Calculated properties

When a surface Hf atom (bonded to 4 O and 3 Cl, and to F of the adsorbate; 2.0 Å below the adsorbate-free surface's top heavy atom) beside reacted HF (split into F (on Hf) and H (on Cl)) on chlorine-passivated monoclinic HfO2(-111), 2.3 terminal + 6.9 bridging Cl per nm² (coverage 0.76 × 10¹⁴ cm⁻²) is calculated with HSE06 ΔSCF on r²SCAN+rVV10 geometries (remark: its lab check passed, but had no case like this; other products may be lower; less sure for a transition metal in a compound), the Hf 4f7/2 core-level shift with respect to the substrate line is 0.42 eV. We ran RPBE//r²SCAN+rVV10 on the etch step (*N)2ZrF2 + HF(g) → (*N)ZrF3 + *NH (HF breaking the Zr-N back bond; once the site has reacted with 1 HF; Zr in place of the reacting Si atom; the site also has a dative bond to *NH; the site also has a dative bond to *NH2) on β-Si3N4(0001) slab capped with 6.0 NH2/nm² and 6.0 NH/nm² (1.50 nm² surface cell) (remark: r2SCAN+rVV10 missed its lab check on barriers; a higher saddle may lie on the way; the saddle covers only a later part of the step; the saddle may be that of another motion) and found that its Ea (from the adsorbed state) is 0.03 eV, its transition-state energy relative to the separated reactants is -0.42 eV and its overall forward barrier (maximum energy rise between any two states in reaction order) is 0.05 eV. When an In atom (bonded to 6 O; to 5 O without the defect; 3.02 Å from the defect) at interstitial H (charge -1; as a hydroxyl; nearest metals In at 2.6 Å, In at 3.0 Å, In at 3.0 Å, In at 3.3 Å and In at 3.3 Å) in amorphous oxide of In and Zn in the atomic ratio 5:1 is calculated with r²SCAN (remark: such values missed their lab check, which had only other elements; a learned potential made the glass; the structure isn't a minimum in HSE06; it may ionize in a larger cell; metals trap two of the electrons, and in HSE06 such forms are almost never as stable as charge +1; includes a lasting rearrangement of the glass), the nuclear quadrupole interaction constant C_Q(¹¹⁵In) is -245 MHz and the electric-field-gradient (EFG) asymmetry η is 0.47. When a Zn atom (bonded to 4 O at 1.98 to 2.08 Å) in amorphous oxide of In and Zn in the atomic ratio 1:3 (quenched structure 6, no defects) is calculated with HSE06 on r²SCAN geometries (remark: such values missed their lab check; a learned potential made the glass), the ⁶⁷Zn quadrupolar coupling constant C_Q is 21.3 MHz. When Be diffusion via vacancies in RhSi (space group Pnma) (substitutional on the Si site, paired with a Si vacancy, b < a < c setting, chemical potentials limited by the elemental phases or spontaneous vacancy formation, competing compounds neglected) is calculated with r²SCAN (remark: this method missed its lab check; diffusion in real samples may be far faster), the activation energy of diffusion with equilibrium vacancies, Rh-rich is 2.08 eV and the activation energy of diffusion with equilibrium vacancies, Si-rich is 3.77 eV. When gaseous BH2(OH2) (name: aquadihydridoboron) is calculated with G0W0@ωB97X-D3(BJ)//ωB97X-D3(BJ) (remark: not checked against measurements), the EB of occupied level 7 (numbered from the HOMO, degenerate levels grouped) is 16.4 eV, the EB of occupied level 8 (numbered from the HOMO, degenerate levels grouped) is 19.2 eV, the EB of occupied level 9 (numbered from the HOMO, degenerate levels grouped) is 21.5 eV and the EB of occupied level 10 (numbered from the HOMO, degenerate levels grouped) is 35.2 eV. We ran LAK ΔSCF on r²SCAN geometries on the amorphous oxide of In and Zn in the atomic ratio 1:1 (undefected) (remark: such values missed their lab check; a learned potential made the glass) and found that its change in the mean O 1s − In 3d binding-energy difference relative to crystalline In2O3, mean over 7 quenched samples is -0.07 eV, its shift of the mean BE(O 1s) − BE(In 3d) versus crystalline In2O3, minimum over 7 quenched samples is -0.14 eV, its Δ(mean ΔBE O 1s − In 3d) vs crystalline In2O3, highest among 7 quenched samples is 0.00 eV, its run-to-run scatter (1σ, 7 melt-quench runs) of the change in average ΔEB(O 1s − In 3d) is 0.05 eV, its change in the mean O 1s − Zn 2p binding-energy difference relative to crystalline ZnO, mean over 7 quenched samples is -0.53 eV and its shift of the mean BE(O 1s) − BE(Zn 2p) versus crystalline ZnO, minimum over 7 quenched samples is -0.59 eV. We ran optB88-vdW//rev-vdW-DF2 on *BH3 → *BH2 + *H on Mo(110) predosed with iodine to 6.2 atoms nm⁻² (surface cell area 1.12 nm²) (remark: the same calculation in rev-vdW-DF2 missed its lab check on clean surfaces' barriers; any barrier to entering the layer is left out) and found that its ETS − E(gas-phase reactant) is -1.61 eV. We ran transition-state theory with Eckart tunneling on r²SCAN-D4//ωB97X-D3(BJ) on the gas-phase proton-transfer reaction Pt(CH2CHCH2)2 + CH3SH → Pt(CH2CHCH2)(CH3S) + CH3CHCH2 (remark: the same calculation in ωB97M-V missed its lab check on rates) and found that its log10 rate constant (cm3 molecule-1 s-1, 100 °C, high-P limit) is -12.2, its log10 rate constant (cm3 molecule-1 s-1, 200 °C, high-P limit) is -12.7, its log10 rate constant (cm3 molecule-1 s-1, 300 °C, high-P limit) is -12.9 and its log10 rate constant (cm3 molecule-1 s-1, 400 °C, high-P limit) is -13.1. When the gas-phase dissociative ionization e⁻ + SbH2(NHtBu) → SbH(NHtBu) + H⁺ + 2 e⁻ is calculated with ωB97M-V//ωB97X-D3(BJ) (remark: not checked against measurements), the thermochemical threshold at 0 K is 16.10 eV. When reconstructed SiO2 (α-cristobalite) (101) with NH2, after adsorbing 2.5 HF per nm² (1.63 nm² surface cell) is calculated with r²SCAN+rVV10 (remark: the surface is metastable, as it has a lower form), the average Bader charge, before surface modification, on surface N atoms that receive 1 added H is -1.61 e and the mean Bader charge of surface N bonded to 1 added H, after modification is -1.11 e. We ran r²SCAN on rocksalt Al0.67Sc0.33N co-doped with 8.33% Ti on the cation sublattice and 8.33% C on the anion sublattice (stress-free, Al28Sc16Ti4C4N44 SQS supercell, one configuration) (remark: not checked against measurements) and found that its a is 4.249 Å. We ran r²SCAN ΔSCF on r²SCAN+rVV10 geometries on a surface Y atom (bonded to 5 O, and to O of the adsorbate; 1.5 Å below the adsorbate-free surface's top heavy atom) beside reacted EtOH (split into C2H5O (on Y) and H (on O)) on hydroxylated bixbyite Y2O3(111), with 3.1 bridging OH per nm² (coverage 0.52 per nm²) (remark: its lab check passed, but had no case like this; other products may be lower; less sure for a transition metal in a compound) and found that its Y 3d5/2 core-level shift with respect to the substrate line is 0.17 eV, its Y 3d5/2 initial-state shift vs. the substrate line is 0.12 eV and its final-state term of ΔEB(Y 3d5/2) relative to the substrate peak is 0.05 eV. We ran LC-ωPBE-D3(BJ)/SMD//B3LYP-D4 on HF-induced splitting of Ga(OH)2(H2O)-PH2 (GaP model cluster) at its Ga–P bond under aqueous conditions (with 3 more explicit water molecules and 1 mol dm⁻³ etchant, entering group attaches to the metal first, not the most favourable route found) (remark: this method missed its lab check; the metal has fewer neighbors than in many solids, so may react far more easily than its film; the metal may hold too few waters; ωB97M-V's barriers on metals are below measured ones) and found that its ΔG‡ at 25 °C (maximum rise in G from the reactants or any prior minimum) is 62.8 kJ mol⁻¹. We ran optB88-vdW//rev-vdW-DF2 on CNH* dissociation into NH* and C* on the Si/Ti-terminated Ti5Si3(0001) surface (remark: not checked against measurements; the program warned about an electronic state; an adsorbed atom has sunk below the surface) and found that its surface reaction energy ΔE, each adsorbate in its own cell is -3.38 eV. We ran PBEsol + Landauer transport on substitutional Ta on Al sites at the Σ3 (111)[1-10] STGB in CsCl-structured RuAl (1.62 solute atoms/nm²) (remark: the same calculation in r2SCAN missed its lab check on pure metals' clean boundaries; the solute hardly binds there; the solute's site lies off the boundary plane; may not be converged) and found that its added area-specific resistance vs. the undoped boundary is -0.12 fΩ m², its specific resistance is 1.37 fΩ m², its mean probability of electron backscattering at the interface is 65.5 % and its Landauer conductance per unit area is 0.4774 ×10¹⁵ S/m². When atomic C on the Al-terminated γ-TiAl(110) surface (indices of the four-atom cell, 1.5 C atoms/nm², most stable site) is calculated with BEEF-vdW on rescaled rev-vdW-DF2 geometries (remark: the same calculation in rev-vdW-DF2 missed its lab check on pure metals), the reaction energy ΔE for CH4(g) + * → C* + 2 H2(g) (negative if exothermic) is 1.34 eV. We ran optB88-vdW//rev-vdW-DF2 on the reaction 13/3 Ni2Al3(s) + Ni(dmap)2(g) → 2/3 Al2O3(s) + 29/3 NiAl(s) + 2 AlN(s) + 4 C(s) + 6 CH4(g) (dmap: 1-dimethylamino-2-propoxide) (remark: this method missed its lab check, putting depositions too far uphill) and found that its electronic reaction energy ΔEr is -15.83 eV, its free energy of reaction, ΔGr, at 200 °C and a partial pressure of 1 bar for each gas is -19.67 eV, its free energy of reaction, ΔGr, at 300 °C and a partial pressure of 1 bar for each gas is -20.35 eV and its free energy of reaction, ΔGr, at 400 °C and a partial pressure of 1 bar for each gas is -21.01 eV. When the reaction H(g) + F* → HF(g) (abstraction by a radical) at a surface Ge atom on Ge(111):F (1.25 nm² surface cell) is calculated with RPBE//r²SCAN+rVV10 (remark: not checked against measurements), the pre-reaction adsorption energy, negative when bound is 0.02 eV, the reaction energy from separated reactants to separated products is -1.57 eV, the energy change from separated reactants to products still adsorbed on the surface is -1.66 eV and the product desorption energy is 0.09 eV. We ran r²SCAN on a Bi dopant on a Si site (BiSi) in Ni2Si (space group Pnma) (rich limits from the elemental reference phases or the onset of spontaneous vacancy formation, neglecting secondary compound phases) (remark: not checked against measurements) and found that its solution energy of Bi under Ni-rich conditions, relative to bulk Bi is 2.33 eV and its solution energy of Bi under Si-rich conditions, relative to bulk Bi is 3.91 eV. When one Kr atom in vitreous HfAl2O5 (at one cell's bottleneck, in a ring of 4 Al, 1 Hf and 5 O atoms, centred 1 Å from the nearest atom of the undisturbed glass, closest contact Kr to O 2.55 Å) is calculated with PBE0-D3(BJ) on r²SCAN+rVV10 geometries (remark: not checked against measurements; a learned potential made the glass; bonds of the glass change; one of the path's saddles is unconfirmed, so the barrier may be too low; a lower path may be missing; counted from a lower form of the glass), the migration barrier from the lowest-energy site to the highest saddle point on the most favorable path through the glass is 3.88 eV. We ran r²SCAN+rVV10 on wurtzite AlN with Mg on 8.33% of the cation sites and Ti on 8.33% of the cation sites ((0001) film at +3% biaxial strain, one quasi-random Al40Mg4Ti4N48 cell, uniform polarization reversal through the layered hexagonal structure) (remark: this method missed its lab check; real films switch at far lower fields) and found that its Ec (intrinsic, max. path slope, forward) is 15.4 MV/cm and its theoretical intrinsic coercivity from the steepest slope of the polarization-reversal path, backward is 14.5 MV/cm. We ran r²SCAN on a Cl dopant on an O site (ClO) in bixbyite In2O3 (space group Ia-3) (charge +1, C1 symmetry, atom: the defect's Cl, with 4 In and 4 O as neighbours) and found that its Einstein frequency along the stiffest axis (all other atoms fixed) is 377 cm-1, its Einstein wavenumber along the intermediate principal axis (all other atoms fixed) is 233 cm-1 and its lowest vibrational wavenumber from the single-atom partial Hessian (all other atoms frozen) is 217 cm-1. We ran r²SCAN on GaSb (space group F-43m) (in tension along [111], other stresses relaxed) (remark: past the first instability in r2SCAN) and found that its relative change in volume ΔV/V0 under 15% tensile strain is 11.7 %, its relative change in volume ΔV/V0 under 16% tensile strain is 12.7 %, its relative change in volume ΔV/V0 under 17.5% tensile strain is 14.2 % and its relative change in volume ΔV/V0 under 20% tensile strain is 16.9 %.